Computed values

open-framework Si (Si24) in #63 was studied in SevenNet-0 (machine-learned potential), where its lowest optical phonon at the zone centre (negative if imaginary) equals 53.10 cm⁻¹.

Within DFT-PBEsol, HfAuAl in #216 is found to have a lowest optical phonon at the zone centre (negative if imaginary) of 163.1 cm⁻¹ and a birefringence (extraordinary less ordinary index) of 0.000.

Ba4Cd4SiGe3 in I4mm was studied in DFT-PBEsol, where its lowest optical phonon at the zone centre (negative if imaginary) equals 58.79 cm⁻¹.

SnPbAuCl7 in #1 was studied in DFT-r2SCAN, where its lowest optical phonon at the zone centre (negative if imaginary) equals 31.10 cm⁻¹, its mean electronic relative permittivity equals 4.201 and its long-wavelength refractive index (mean over directions) equals 2.050.

TiSn3S3Se5 in #156 (-0.8% strain applied along the [1-100] axis) was studied in rVV10, where its lowest optical phonon at the zone centre (negative if imaginary) equals -53.94 cm⁻¹.

ordered ZnS0.5Se0.5 in #160 was studied in DFT-r2SCAN, where its lowest optical phonon at the zone centre (negative if imaginary) equals 63.36 cm⁻¹, its mean lattice thermal conductivity at 300 K equals 17.67 W/(m K), its lattice thermal conductivity across the c axis at 300 K equals 17.76 W/(m K), its lattice thermal conductivity along the c axis at 300 K equals 17.49 W/(m K) and its mean lattice thermal conductivity at 300 K with a single isotope of each element equals 18.56 W/(m K).

Within PET-OMat-S (machine-learned potential), Eu2Fe4AsP3 in Amm2 is found to have a lowest optical phonon at the zone centre (negative if imaginary) of 92.58 cm⁻¹.

CdZn2S3 in #36 was studied in DFT-r2SCAN, where its lowest optical phonon at the zone centre (negative if imaginary) equals 43.36 cm⁻¹, its mean lattice thermal conductivity at 300 K equals 10.29 W/(m K) and its mean lattice thermal conductivity at 300 K with a single isotope of each element equals 10.76 W/(m K).

Measurements on unstrained CaF2 (cubic, Fm-3m) find a thermal conductivity of 9.71 W/(m K) (single crystal, 309 K). CaF2 in Fm-3m (+2% biaxial strain in the (110) plane) was studied in DFT-r2SCAN, where its lowest optical phonon at the zone centre (negative if imaginary) equals 228.1 cm⁻¹, its mean lattice thermal conductivity at 300 K equals 8.031 W/(m K) and its mean lattice thermal conductivity at 300 K with a single isotope of each element equals 8.066 W/(m K).

PtIr2Cu3 in #187 was studied in DFT-HSE06, where its lowest optical phonon at the zone centre (negative if imaginary) equals 38.98 cm⁻¹.

Within DFT-HSE06, TiPt3 in #139 is found to have a lowest optical phonon at the zone centre (negative if imaginary) of 103.2 cm⁻¹.

Mg2Zn2S3Te in #160 (-0.75% isotropic strain within the (0001) plane) was studied in SevenNet-l3i5 (machine-learned potential), where its lowest optical phonon at the zone centre (negative if imaginary) equals 27.92 cm⁻¹.

Within DFT-PBEsol, Ta2SiC in R-3m is found to have a lowest optical phonon at the zone centre (negative if imaginary) of 120.2 cm⁻¹.

Cs2KMoF6 in Fm-3m was studied in CHGNet 0.3.0 (machine-learned potential), where its lowest optical phonon at the zone centre (negative if imaginary) equals -46.17 cm⁻¹.

Within DFT-PBEsol, Zn4OTe3 in #215 (+3% isotropic strain within the (001) plane) is found to have a lowest optical phonon at the zone centre (negative if imaginary) of 52.35 cm⁻¹.

TaCu2Al in #225 was studied in vdW-DF3-opt2, where its lowest optical phonon at the zone centre (negative if imaginary) equals 149.9 cm⁻¹.